Simulation summary

Task: estimate the DFT (PBEsol) result for interstitial B at the coincidence interface of tetragonal MoSi2(110) with bcc Ta(110) (1.06 nm² of interface per solute atom, supercell with 3:7 surface cells, rotation angle 24.7°, in-plane strains in Ta of 1.4% and -3.1%) (remark: not checked against measurements; an idealized interface, with no sites tried inside the Ta).
Answer: E_seg at the most stable site, relative to a bulk MoSi2 interstitial site (negative = bound) -2.17 eV

Q: What does a mean-field microkinetic model on RPBE//rev-vdW-DF2 (worse than guessing on published processes) give for thermal ALD, MoCp2Cl2/O2, Mo on Mo(110) (doses: 10 Pa for 2 s then 100 Pa for 10 s, with 5 s purges) (remark: this model missed its lab check; the precursor already loosens a ligand as it lands; the model has no sink for the precursor's carbon, so any that stays limits growth; saturation is unsure, as dense layers rebuild the surface; no growth of Mo, with solid C favoured; that may be false, as this functional puts deposition too far uphill)?
A: The net Mo loading per cycle at T = 100 °C is 0.00 atoms/nm².

Task: estimate the HSE06 hybrid DFT result for N on O's site with added H near the interface of amorphous HfO2 on amorphous In2O3 (0.6 Å into the amorphous In2O3 from interface 1) (remark: one site in one model; the passivant doesn't stay bonded at the defect; its depth differs with its charge).
Answer: net magnetic moment (spin only) in charge state +4 2 μ_B and maximum Hirshfeld spin moment on a single atom (N), charge state +4 1.14 μ_B

Q: What does r2SCAN+rVV10//rev-vdW-DF2 give for BHOC(CF3)(CHC(CF3)(O))(a) → BOC(CF3)(CHC(CF3)(O))(a) + H(a) on rhodium(100) (remark: not checked against measurements)?
A: The reaction energy with each species adsorbed separately is -0.84 eV.

Task: estimate the DFT (PBEsol) result for Pt migration by the interstitial mechanism in wurtzite ZnO (space group P63mc) (path: the lowest for long-range travel within one plane, charge 0) (remark: a rival form or path lies close; not checked against measurements).
Answer: migration volume ΔVm = ∂Em/∂P 0.0 Å^3, strain derivative of the migration barrier for biaxial strain in the (001) plane (tensile positive) -53 meV/%, minimum strain derivative of the migration barrier over orientations, uniaxial stress along [100] (tensile strain positive) -37 meV/% and largest (most positive) strain coefficient of the migration energy among orientations, under uniaxial tension along [100] 1 meV/%

Task: estimate the HSE06 on r2SCAN geometries result for an O atom (bonded to 3 In and 1 Zn; 3.84 Å from the defect) at an O vacancy holding one H (charge +1; as H on metal; the missing O was bonded to 1 Ga and 3 Zn; nearest metals Zn at 1.7 Å, Zn at 2.1 Å, Ga at 2.7 Å, Zn at 2.7 Å and Ga at 3.5 Å) in amorphous In-Ga-Zn oxide (In:Ga:Zn = 1:3:6) (remark: such values missed their lab check; a learned potential made the glass).
Answer: nuclear quadrupole coupling constant C_Q of ¹⁷O 4.82 MHz

Q: What does DD-RSH-CAM give for As incorporated on the Zn sublattice in MgZnSe2 (space group No. 115) (ordered alloy) (remark: a charge may not be stable)?
A: The max. stable charge state q is 3 e and the minimum stable charge state is -2 e.

Task: estimate the r2SCAN ΔSCF on r2SCAN+rVV10 geometries result for a V atom (in C4H13N2OV; bonded to 2 N and O, and to O of the surface) of the adsorbed product of the step O-V(NMe2)3* + H2O → O-V(NMe2)2(OH)* + HNMe2 (earlier: V(NMe2)4 binds at O-H and loses NMe2 as HNMe2) on α-cristobalite SiO2(101) with 4.9 Q³ silanols/nm² (adsorbate coverage of 0.61 per nm²) (remark: its lab check passed, but had no case like this; its calibration, in a metal, may not carry over; the product may have lower forms; less sure, as electrons probably drifted into a level that the hole pulls down; about the mean of a spin-split line; less sure for a transition metal in a compound).
Answer: V 2p3/2 binding energy (referenced to the vacuum level of the adsorbate-free surface, calibrated to one measured line) 520.81 eV

Q: What does DD-PBE0 give for O-site F in amorphous In-Ga mixed oxide ([In]:[Ga] = 1:5) (remark: a learned potential made the glass; not checked against measurements)?
A: The site-to-site standard deviation of the oxygen vacancy filling energy (from ½F2, charge +2 → +1, EF at the conduction band minimum) is 0.78 eV.

Q: What does HISS give for Al on Ti's site in rutile TiO2 (space group P42/mnm) (net spin 2 μB at charge +1 and 1 μB at charge 0) (remark: depends on the cell's size; such values missed their lab check)?
A: The effective phonon energy ħΩ in charge state +1, along the +1/0 configuration coordinate is 35 meV, the E_rel (q = 0, from the q = +1 geometry) is 1.64 eV, the Huang–Rhys factor in charge state 0, starting from the geometry of charge state +1 is 39, the effective phonon energy ħΩ in charge state 0, along the +1/0 configuration coordinate is 38 meV and the emission FWHM at 0 K for electron capture in charge state +1 is 0.60 eV.

Task: estimate the ωB97M-V/SMD//B3LYP-D4 result for the first intermediate in the aqueous cleavage of the Si-O bond of Si(CH3)2(OH)-OH (a cluster model of a low-k organosilicate) by water (3 further explicit waters, in pure water, associative path; at this point: adduct).
Answer: Wiberg bond order between the central Si and the leaving O 0.50, partial charge on the central Si from IAO population analysis 1.69 e and IAO partial charge of the leaving oxygen atom -0.69 e

Q: What does r2SCAN with semicore states give for an O atom (bonded to 4 Zn at 1.93 to 2.08 Å) in a-Ga-Zn-O (cation ratio Ga:Zn = 1:5) (pristine structure from quench run 7) (remark: such values missed their lab check; a learned potential made the glass)?
A: The nuclear quadrupole coupling constant C_Q of ¹⁷O is 3.96 MHz.

Q: What does RPBE//rev-vdW-DF2 give for *CHCHCHCH → *CHCHCCH + *H on the Hf/N-terminated HfN(100) facet?
A: The forward barrier Ea,fwd, referenced to the adsorbed reactant is 1.25 eV.

Q: What does r2SCAN meta-GGA give for a pair made of Sn incorporated on the Ga sublattice and H at an interstitial site in wurtzite GaN (space group No. 186) (spin magnetic moments of 1 and 0 μB in charge states +1 and 0, respectively, metastable in charge state +1) (remark: one charge is never the lowest (negative U); such barriers missed their lab check, and real ones can be far lower)?
A: The ΔEb for electron capture, q = +1 (classical, from potential energy curves along the configuration coordinate) is 0.13 eV, the electron capture barrier from Marcus theory (initial charge state +1) is 0.27 eV, the Eb,p (classical, CC diagram, q = 0 before capture) is 0.00 eV and the nonradiative hole capture barrier in the Marcus approximation, charge state 0 before capture is 0.01 eV.

Task: estimate the PBE0-D3(BJ)//ωB97X-D3(BJ) result for Ir(Me-amd)(CO)2 + CH4 → IrH(Me-amd)(CH3)(CO)2 (oxidative addition, gas phase) (Me-amd: N,N'-dimethylacetamidinate) (remark: the same calculation in ωB97M-V missed its lab check on activation energies).
Answer: ΔH‡ (298 K, singlet path, vs. separated reactants) 144.2 kJ/mol

Q: What does r2SCAN on HSE06 geometries give for a pair made of Cl incorporated on the O sublattice and N incorporated on the O sublattice in beta-Ga2O3 (space group No. 12) (charge +1, spin 1/2, on the O site with 3 Ga at a mean 1.91 Å and the O site with 3 Ga at a mean 1.87 Å, about C1 symmetry, nucleus: N with 3 Ga at 1.89 to 1.93 Å, part of the defect and with the most spin) (remark: in a test radical the isotropic part was over 25% off the all-electron value)?
A: The isotropic part of the nitrogen-14 hyperfine tensor is 62.1 MHz and the ¹⁴N dipolar HFCC A_dip (A∥ = A_iso + 2A_dip) is 41.2 MHz.

Task: estimate the r2SCAN meta-GGA result for an added Ti atom (bonded to 3 O at 1.88 to 2.04 Å and 2 Mo at 2.59 to 3.51 Å; 2.5 Å into the amorphous SiO2 from the electrode's outer plane) at Ti on Si's site (2.5 Å into the amorphous SiO2 from the electrode's outer plane) in a stack of amorphous SiO2 between Mo(110) electrodes with 1.8 more O per nm² (remark: one small model of the interface; the stack has a lower, rebuilt form; includes a wider rearrangement of the stack).
Answer: topological (Bader) charge of Ti in the ground state 1.76 e and on-site electron population difference, core-hole state minus ground state, in bands within ~1 eV of EF 0.96

Task: estimate the result of a mean-field microkinetic model on r2SCAN+rVV10//rev-vdW-DF2 (worse than guessing on published processes) for Co thermal ALD process Co(CO)3(NO)/O2/CH3OH on Co(0001) (doses: 10 Pa for 2 s then 100 Pa for 10 s then 100 Pa for 10 s, with 5 s purges) (remark: this model missed its lab check; the model has no sink for the precursor's carbon, so any that stays limits growth; unlimited, CVD-like growth from an endless supply of gas, with solid CoN (which is unstable to its elements at 300 °C, and so stands for an impure film) favoured).
Answer: net Co loading per cycle at T = 200 °C 11 atoms/nm²

Task: estimate the r2SCAN on r2SCAN+rVV10 geometries result for γ-InSe (R3m) with Cd on 3.12% of the In sites (5.3×10²⁰ cm⁻³) (bulk layered crystal, periodic array of neutral dopants, site beside 3 Se and 1 In (in its layer's lower half, along z), at the undoped r2SCAN+rVV10 lattice, site symmetry 3m, no spin-orbit coupling) (remark: the same calculation in HSE06 missed its lab check; another form is close in energy, and other methods may prefer it).
Answer: absorption-edge blueshift 0.571 eV, optical m* for p-type carriers 0.559 m₀ and bare plasma energy 1.14 eV

Q: What does DD-r2SCAN give for a pair made of W incorporated on the Hf sublattice and the Hf vacancy in baddeleyite-type HfO2 (spin magnetic moments of 1 and 0 μB in charge states +1 and 0, respectively, metastable in charge state 0) (remark: one charge is never the lowest (negative U))?
A: The ΔQ in the one-dimensional configuration coordinate diagram (+1/0) is 4.37 amu^½ Å and the largest atomic displacement between the +1 and 0 charge states is 0.36 Å.

Q: What does LAK on r2SCAN geometries give for an O atom (bonded to 2 Ga and 1 Zn; 2.70 Å from the defect) at interstitial H (charge -1; as a hydroxyl; nearest metals Ga at 2.4 Å, Zn at 2.6 Å, Zn at 2.7 Å, Zn at 3.1 Å and Ga at 3.2 Å) in a-Ga-Zn-O (cation ratio Ga:Zn = 2:1) (remark: such values missed their lab check; a learned potential made the glass; metals trap two of the electrons; the sign means little, as η is near 1)?
A: The nuclear quadrupole coupling constant C_Q of ¹⁷O is -5.09 MHz.

Q: What does DD-PBE0 on HSE06 geometries give for Zn on Al's site next to Zr on Al's site in wurtzite AlN (space group P63mc) (charge -1, spin 1/2, about Cs symmetry, nucleus: Zr with 5 N at 1.99 to 2.70 Å, part of the defect and with the most spin) (remark: not checked against measurements)?
A: The quadrupole interaction constant eQV_zz/h for zirconium-91 is -25.8 MHz.

Q: What does DD-PBE0 on HSE06 geometries give for Au incorporated on the Ga sublattice in zinc blende GaP (charge +1, spin 3/2, about Td symmetry, nucleus: Ga with 4 P at 2.36 Å, 6.67 Å from the atom with the most spin, mean of 12 alike) (remark: the ground state is unsure; the isotropic part lacks core polarization)?
A: The gallium-69 contact hyperfine constant is -3.42 MHz and the anisotropic part (A∥ − a_iso)/2 of the ⁶⁹Ga hyperfine interaction is -0.10 MHz.

Task: estimate the TASK result for a Si vacancy with added 2 H near the interface of SiO2 on the polar faces of 4H-SiC (0.7 Å into the 4H-SiC from interface 1, the Si face, (0001), of 4H-SiC against SiO2) (remark: one site in one model; one charge is only metastable; the passivant doesn't stay bonded at the defect; the defect moves or rebonds away from this site; includes a wider rearrangement of the stack; its depth differs with its charge; a broken-symmetry spin state; the same calculation in HSE06 missed its lab check).
Answer: E(+4/0) − EV in terms of the 4H-SiC valence band edge -0.61 eV and E(+2/0) − EV in terms of the 4H-SiC valence band edge -1.53 eV